DFT results

[r2SCAN] CaAuInAl [Cmc21]: reflectivity (450 nm) = 61 %, reflectivity (550 nm) = 53 %, reflectivity (633 nm) = 56 %, reflectivity (650 nm) = 56 %
[r2SCAN] intermetallic TbPdIn [No. 189]: reflectivity (450 nm) = 50 %, reflectivity (550 nm) = 48 %, reflectivity (633 nm) = 49 %, reflectivity (650 nm) = 50 %